DFT results

ordered Ga0.75Al0.25P0.5As0.5 in Fmm2, no. 42, neutral vacancy on the Ga sublattice (site 1 of 2), 32-atom supercell, referenced to the pure elements
functional: optB88-vdW
remark: doubtful: it includes the strain energy of another functional's geometry
formation energy E_f: 3.5 eV

Al6 Cu1 Rh5(001) surface in Immm, no. 71, film thickness 6.4 Å
functional: PBEsol
theoretical energy band gap: 0.0 eV

Al4 Pt2 Ru1 in R-3m, no. 166, Ag at the Pt position, 1 of 8 replaced
functional: r²SCAN
cell length a: 4.224 angstrom
cell length c: 20.66 angstrom
doped-site bond distance d_avg, averaged over the 11 nearest neighbours: 2.735 angstrom
volume change per atom: 0.816 %

Al1 As2 In2 Sb1(010) surface in Cm, no. 8, film thickness 6.5 Å
functional: r²SCAN
surface energy per unit area: 0.6 J m-2